{"compound": "BaGdO2", "space_group": "R-3m", "system": "interstitial Ar", "method": "r2SCAN", "change in total magnetization of the cell upon insertion of one Ar atom [μ_B]": 1.29}